Simulation summary

At the r2SCAN+U level, Sr16Cu8O23 in P-1 shows a volume of 14.8 Å³/atom.

At the AFQMC on cohesion (against r2SCAN+rVV10) level, Cs2HgS2 in C2/m shows a correction by AFQMC to the cohesive energy of -0.09 eV per atom.

At the r²SCAN level, Gd2IrO5 in C2/m shows a density of 8.78 g/cm³.

At the r2SCAN+U+rVV10 level, FeNbO2F4 in P3m1 shows a net magnetic moment of 0.00 μB/atom.

According to HSE, K2CoO3 in Cmce has a largest atomic moment of 2.96 μB, a magnetisation of 0.00 T and a lead of parallel spins over the best other order of -204 meV per magnetic atom.

At the r²SCAN level, Fe2GaGe in I4/mmm shows a density of 8.08 g/cm³, an energy above competing phases of 229 meV/atom, a cohesive energy of 3.88 eV/atom and a states at Fermi level of 0.59 per eV per atom.

At the derived from VASP (r2SCAN) and from the RPA on formation and cohesion (on r2SCAN's orbitals) level, ordered CuI0.5Br0.5 in P3m1 shows an excess of the RPA's formation energy over the functional's of -0.09 eV per atom.

At the r²SCAN level, the (010) NaCuHfS3 surface in Cmcm shows an ionization energy of 3.00 eV.

At the r2SCAN+U+rVV10 level, MnFeO2(OH) in P21/m shows a formation energy of -1.62 eV/atom.

According to r2SCAN+DMFT at 600 K with a fixed double counting, paramagnetic, TiFeAl in P-3m1 has a paramagnet's gap by DMFT of 0.0 eV, a largest instantaneous local moment along one axis by DMFT of 1.68 μB and a paramagnet's largest lasting local moment along one axis by DMFT of 0.10 μB.

At the r²SCAN level, Ca3LaNi2Co2N4 in P-4 shows a largest atomic moment of 1.32 μB, a magnetisation of 0.19 T, a size of the spin polarisation at Fermi level of 86 % and a lead of parallel spins over the best other order of 12 meV per magnetic atom.

According to revTPSS, MnPd3 in P63/mmc has a formation energy of -0.22 eV/atom.

According to r²SCAN, the (331) Heusler Fe2TiGe surface (NSP calculation) has a surface energy of 2.97 J/m2.

According to r2SCAN+U, Cr2OsO6 in P42/mnm has a bulk modulus of 237 GPa.

At the r²SCAN level, Fe6CoPt in R-3m shows a volume of 12.2 Å³/atom.

At the r²SCAN level, Sc3N in R3m shows a largest atomic moment of 0.46 μB, a magnetisation of 0.00 T, a size of the spin polarisation at Fermi level of 0.00 % and a lead of parallel spins over the best other order of -14 meV per magnetic atom.